1. Dy3O4I in Cmcm, No. 63: PBE formation energy -3.2 eV per atom
2. CaHfO2(OH)2 in P2_12_12, No. 18: r²SCAN+rVV10 formation energy -2.7 eV per atom
3. KZn4As3 in R3m, No. 160: r²SCAN+rVV10 formation energy -0.3 eV per atom
4. Zr2Te3I in P6_3mc, No. 186: r²SCAN+rVV10 formation energy -1.0 eV per atom
5. Rb2Pt3O4 in R-3m: r²SCAN+rVV10 formation energy -0.8 eV per atom
6. NaNbOCl4 in P1, No. 1: rev-vdW-DF2 formation energy -1.9 eV per atom
7. Cs3Mg2ZnBi3 in Cmme: r²SCAN+rVV10 formation energy -0.5 eV per atom
8. TlThF5 in C2/m, No. 12: r²SCAN formation energy -3.7 eV per atom